We ran r2SCAN+rVV10 on a P3̄m1 MgBr₂ (0001)/F4̄3m CdTe (100) junction, coincidence cell 2 and found that its work of separation is 0.180 J/m², its shortest distance across is 3.39 Å and its interface dipole is -0.299 eV.